| crystal | case | theory | remark | thermochemical threshold energy at 0 K [eV] |
|---|---|---|---|---|
| gas-phase ion-pair formation e⁻ + ZnMe(dmp) → ZnMe⁻ + dmp⁺ (rearranged) + e⁻ | dmp: 3-dimethylaminopropyl | r²SCAN-D4//ωB97X-D3(BJ) | not checked against measurements | 7.52 |